Calculated properties

MnCoGe(10-10) surface (space group P-62m), 5.3-Å-thick slab by PBEsol+DMFT => calculated band gap 0.00 eV
BaPdGe3, (100)-oriented film, thickness ≈ 9 Å, Pt substituted for the outermost Pd by HSEsol => calculated band gap 0.00 eV
Ni3Ge2 (space group R-3m) by r²SCAN+rVV10 => calculated band gap 0.00 eV
Pd2AuBi, (110) film, about 9 Å thick, with Ag for the outermost Au by PBEsol => calculated band gap 0.00 eV
MgBrAt (space group C2/m), sheet, 2 layers by LDA (VWN) => calculated band gap 2.61 eV
ZnBi2F8(010) surface (space group C2/m), 7.3-Å-thick slab by r²SCAN+D3(BJ) => calculated band gap 4.76 eV
Pd2Au6Al (space group C2/m) by vdW-DF3-opt2 => calculated band gap 0.00 eV
Rb2PdH4(100) surface (space group I4/mmm), 15.0-Å-thick slab by HSE06 => calculated band gap 3.63 eV
La2Pt3PdSn2 (space group P3m1) by r2SCAN => calculated band gap 0.00 eV
TaMoN (space group P4/nmm), (110) surface, 10.8 Å film by HSE12s => calculated band gap 0.00 eV
W2RuNi2Si4(11-20) surface (space group P3m1), 5.9-Å-thick slab by r²SCAN+rVV10 => calculated band gap 0.00 eV
BiSb5Se6Te3 (space group Cm) by HSE06+D3(BJ) => calculated band gap 0.78 eV